Calculated properties

## tetragonal In1 Pd1 Ti2 (#123)
r2SCAN results
lattice constant a: 3.986 Å
lattice constant c: 4.275 Å

## tetragonal Ag1 Ba2 Ir1 N1 (#123), V_Ir^{0} center, 30 atoms per supercell
r2SCAN+SOC results
density of states within about 0.4 eV of the Fermi level: 0.448 states/eV per atom

## orthorhombic Hf1 Lu2 N4 Sc1 (#65)
PBEsol results
volume: 12.1 Å³ per atom

## monoclinic Te4 V1 Zr1 (#10)
MACE-MPA-0 (machine-learned potential) results
remark: doubtful: it includes the strain energy of another functional's geometry
formation energy: -0.58 eV per atom

## hexagonal Al3 Ni1 Y3 Zn2 (#189), (10-10) surface plane, d_slab = 18.0 Å
HSE06 results
work function: 2.95 eV

## triclinic F12 Ni1 V2 (#2), ultrathin sheet, 2-layer
LDA+U results
electron affinity: 6.78 eV

## trigonal Cr1 Cs1 F6 Mn1 (#149), Cr_i^{0} center, 27-atom supercell, referenced to the pure elements
PBEsol results
formation energy: 3.41 eV

## CaCuIn2 (Cmcm)
r2SCAN+SOC results
density of states within about 0.4 eV of the Fermi level: 0.307 states/eV per atom

## orthorhombic Al2 As1 In4 P5 (#25), Ga_Al center (site 1 of 2), 1/4 substitution
r2SCAN results
remark: doubtful
calculated widest gap near the Fermi level: 1.287 eV

## monoclinic I3 Re1 (#11), Mo_Re center (7-fold site), 1/6 substitution
LC-ωPBE results
remark: doubtful: the cells may be in different spin or electronic states, so their differences needn't come from the stated change
calculated widest gap near the Fermi level: 5.534 eV
calculated gap between filled and empty levels: 5.534 eV
largest spin moment on one atom: 0.935 μB

## trigonal In1 Ni1 Y1 (#157)
rev-vdW-DF2 results
density of states within about 0.4 eV of the Fermi level: 0.713 states/eV per atom

## tetragonal Rh1 Zn4 Zr5 (#123), (110) surface plane, d_slab = 9.4 Å
BEEF-vdW results
density of states within about 0.2 eV of the Fermi level: 0.991 states/eV per atom

## rhombohedral ordered Cd0.25Hg0.75Se0.25Te0.75 (#160), Sb_Te center, 1/12 substitution
LDA results
calculated gap between filled and empty levels: 0.000 eV

## tetragonal Al1 Ge2 Pd7 (#139), (100) surface plane, d_slab = 8.0 Å
LDA results
density of states within about 0.2 eV of the Fermi level: 0.377 states/eV per atom

## monoclinic Ge2 S2 Te1 (#9), S_Te^{0} center, 30-atom supercell, referenced to the pure elements
r2SCAN-L results
remark: doubtful: it includes the strain energy of another functional's geometry
formation energy: -0.49 eV

## orthorhombic Au1 Ta5 (#65), (100) surface plane, d_slab = 6.9 Å
HSE06 results
density of states within about 0.2 eV of the Fermi level: 0.685 states/eV per atom